harmonic transition-state theory on r2SCAN+rVV10//rev-vdW-DF2 gives the reaction Al(Me-amd)(CH3)2* → Al(Me-amd)(CH3)* + CH3* on Ru(10-11) (Me-amd: N,N'-dimethylacetamidinate) (remark: the same calculation in rev-vdW-DF2 missed its lab check on barriers; the saddle is mainly another motion than the bond's breaking) a log10 k_fwd (s⁻¹) at 200 °C of 11.6, a log10 k_fwd (s⁻¹) at 300 °C of 11.8, a log10 k_fwd (s⁻¹) at 400 °C of 11.9, a common logarithm of the rate constant of the back reaction in s⁻¹ per site, at 300 °C and unit coverages of 3.2 and a log10 γ at 300 °C, γ = reaction probability per gas-surface collision of 0.0. harmonic transition-state theory on r2SCAN+rVV10//rev-vdW-DF2 predicts that the reaction cyclo[CH2CHCHCHCHCH]* → C6H6* + H* on Si-terminated C54-TiSi2(111) (remark: the same calculation in rev-vdW-DF2 missed its lab check on barriers) has a log10 k_fwd (s⁻¹) at 200 °C of 8.9, a log10 k_fwd (s⁻¹) at 300 °C of 9.7, a log10 k_fwd (s⁻¹) at 400 °C of 10.3 and a common logarithm of the rate constant of the back reaction in s⁻¹ per site, at 300 °C and unit coverages of 2.9.